| Compound | Symmetry | Method | Result |
|---|---|---|---|
| yttrium hafnium oxide (Y2HfO5) | C2/c | r²SCAN | B_0 153 GPa |
| La3Co2Ga3 intermetallic | C2/m | r²SCAN | imaginary part of the interband dielectric function at 3 eV 15; imaginary part of the interband dielectric function at 5 eV 7.3 |
| Pd4Cu5Au2 intermetallic | C2/m | r²SCAN | reflectance at a wavelength of 450 nm 55 %; reflectance at a wavelength of 550 nm 60 %; reflectance at a wavelength of 633 nm 64 %; reflectance at a wavelength of 650 nm 65 % |
| C34H24Cl2O6 | P-1 | r2SCAN+rVV10 | ΔE_hull 249 meV per atom; crystal binding energy relative to isolated atoms 5.27 eV/atom; mass density 1.55 g/cm3 |